Computed values

Crystal, Symmetry, Case, Theory, Result
half-Heusler hafnium nickel tin, F-43m, -, an optimally tuned hybrid (PBE-based), tuned share of exact exchange at short range 13.1 %; spread of the Wannier function that it's tuned on 5.68 Å²
Ti2V4O9, P-3c1, "temperature: 300, mass of: Ti, mass: 178.5", "Boltzmann equation in the hybrid HSE06, with Ti's mass set to 178.5", "mean width of the phonons, as a share of their frequency, at 300 K by the Boltzmann equation in HSE06, with one element's mass changed 1.41 %; share of the lattice thermal conductivity that is tunnelling between modes at 300 K by the Boltzmann equation in HSE06, with one element's mass changed 4.00 %; share of the heat-carrying phonons' scattering that is by four-phonon collisions at 300 K by the Boltzmann equation in HSE06, with one element's mass changed 3.5 %; free path beyond which half of the heat is carried at 300 K by the Boltzmann equation in HSE06, with one element's mass changed 116.3 nm"
Ba2HfSnO6, Fm-3m, -, HSE06 hybrid DFT, calculated least direct gap 5.83 eV
Ga4Se3, Pnnm, "temperature: 300, mass of: Ga, mass: 114.8", "Boltzmann equation in r2SCAN+rVV10, with Ga's mass set to 114.8", "mean lattice thermal conductivity at 300 K by the Boltzmann equation in r2SCAN, with one element's mass changed 1.05 W/(m K); mean lattice thermal conductivity with one isotope of each element at 300 K by the Boltzmann equation in r2SCAN, with one element's mass changed 1.07 W/(m K); mean width of the phonons, as a share of their frequency, at 300 K by the Boltzmann equation in r2SCAN, with one element's mass changed 3.10 %; share of the lattice thermal conductivity that is tunnelling between modes at 300 K by the Boltzmann equation in r2SCAN, with one element's mass changed 14.00 %; share of the heat-carrying phonons' scattering that is by four-phonon collisions at 300 K by the Boltzmann equation in r2SCAN, with one element's mass changed 16.0 %; free path beyond which half of the heat is carried at 300 K by the Boltzmann equation in r2SCAN, with one element's mass changed 26.7 nm"